DFT results

formula & symmetry & case & functional & mean-field Néel temperature by the fit to orders [K] & Curie-Weiss temperature by the fit to orders [K] & magnon bandwidth by the fit to orders [meV] & magnon speed by the fit to orders [km/s] \\
\hline
CsFeO2 & Fd-3m & transition: Néel & r2SCAN+U fit to orders & 1533 & -1680 & 156 & 50.6 \\